HSE06+D3 gives BiB31N32 [Imm2] a volume of 9 Å³/atom. DFT-r2SCAN gives Zr9C2N4 [P-3c1] a magnetic moment of 0.0 μB/atom. In experiments on Y2Mo3O12 (phase not stated), the optical gap is 4.1 eV (undoped, sol-gel sample, absorbs water, optical absorption). DFT-HSE06 gives yttrium molybdate [Pba2] a calculated band gap of 5.0 eV. DFT-r2SCAN predicts that D022 titanium trialuminide has an elongation of the equilibrium shape of 1.06, a flatness of the equilibrium shape of 1, a mean surface energy of the equilibrium shape of 1.706 J/m², a formation energy of a 5 nm particle of -0.214 eV per atom and a sphericity of the equilibrium shape of 0.92. DFT-r2SCAN predicts that Lu8Ge3VO20 [P1] has a density of 7.70 g/cm³, an energy above competing phases of 38 meV/atom and a cohesive energy of 6.56 eV/atom. DFT-r2SCAN gives P_i in Fe3Pd [Fm-3m] a binding energy of one added P atom of -1.78 eV, a volume that one added P atom takes up of 18.1 Å³ and a change of the cell's net moment with one P atom added of -2.68 μB. Experiment gives Mo4O11 (phase not stated) a formation enthalpy of -2807 kJ/mol. r²SCAN+U predicts that Mo4O11 [Pmc2_1] has a formation energy of -1.9 eV/atom. As measured, Pb2MnTeO6 (Fm-3m) has a density of 8.643 g/cm³ (cubic, single crystal, X-ray density). r²SCAN+U gives Pb2MnTeO6 [Fm-3m] a density of 8.66 g/cm³ and an energy above competing phases of 27 meV/atom. DFT-r2SCAN gives Y3ScO6 [R-3] a density of 4.80 g/cm³, an energy above competing phases of -4 meV/atom and a cohesive energy of 7.20 eV/atom. r²SCAN+rVV10 predicts that SrMg6In4 [P-6m2] has a formation energy of -0.2 eV/atom. r²SCAN+rVV10 gives the (10-10) surface of hexagonal InGaO3 [P63/mmc] an ionization potential of 6.2 eV. DFT-r2SCAN gives rock-salt LaTe [Fm-3m] a surface energy of the lowest termination of the easiest face of 0.43 J/m² and a work function of the lowest termination of the easiest face of 2.94 eV. HSE06 (on a learned potential's structures, which DFT didn't relax again where its forces were small, with any size correction from that potential's own relaxations, and in HSE06's lattice) predicts that ilmenite-type manganese metagermanate [R-3] has a migration barrier for interstitial H in all three directions, by HSE06 of 0.813 eV. r²SCAN+rVV10 predicts that promethium tribromide [P6_3/mmc] has a volume of 39 Å³/atom. the study of doping limits (r²SCAN, against HSE06's band edges) gives tristrontium aluminate [R3c] a p-type doping limit above the valence-band top of 1.60 eV. r²SCAN+rVV10 predicts that YSbS3 [P2_1/c] has a formation energy of -1.3 eV/atom. DFT-PBEsol predicts that YNiAl2(041) [Cmcm] (spin-restricted) has a work function of 3.8 eV. r²SCAN+U+rVV10 gives Cs3MnCl6 [I4/mmm] a density of 3.18 g/cm³ and an energy above competing phases of 77 meV/atom. the study of a defect (r²SCAN, along one configuration coordinate) gives Mn on Te's site in TeSO4 [Cc] a width of the defect's emission band at half its height, at 300 K of 0.77 eV and a defect's Huang-Rhys factor of 21.0. the study of a defect (r²SCAN+rVV10, against HSE06's band edges, with one trapped carrier's self-interaction removed) gives Na_Cd in Cd4ZnTe5 [R3m] a defect's formation energy in mid-gap, under the growth that favours it of 0.56 eV. DFT-r2SCAN gives La2Si3 [P-1] a formation energy of -0.7 eV/atom. DFT-r2SCAN predicts that BaRh5Sb3 [Cmcm] has a magnetic moment of 0.0 μB/atom. r²SCAN+rVV10 predicts that ZnGaSnBi3 [Imm2] has a formation energy of 0.1 eV/atom. DFT-r2SCAN gives Ba5Sb2O2 [C2/m] a volume of 40 Å³/atom. DFT-r2SCAN predicts that TaBeB [P6_3/mmc] has a bulk modulus of 254 GPa. DFT-PBEsol gives Sc2Tc [I4/mmm] a bulk modulus of 82 GPa. r²SCAN+rVV10 predicts that CsGaP [P2_1/c] has a density of 4.48 g/cm³, an energy above competing phases of 94 meV/atom and a cohesive energy of 2.90 eV/atom. DFT-r2SCAN gives Zr2V3Ru(11-21) [P6_3/mmc] a surface energy of 2.5 J/m2. DFT-r2SCAN predicts that Hf4NbC5 [R-3m] has a shear modulus of 204 GPa and a Young's modulus of 484 GPa. r²SCAN, against HSE06's band edges gives Ti_Zr in Zr3O3N2 [Cmcm] a defect's donor level, below the conduction-band bottom of 3.25 eV, a defect's acceptor level, above the valence-band top of 3.51 eV and a defect's deepest level, from the nearer band edge of 0.83 eV. DFT-r2SCAN predicts that NbW8 [I4/mmm] has a formation energy of 0.0 eV/atom. DFT-r2SCAN gives Na6PdSi2 [R-3m] a density of 2.31 g/cm³, an energy above competing phases of 86 meV/atom, a cohesive energy of 2.29 eV/atom and a states at Fermi level of 0.27 per eV per atom.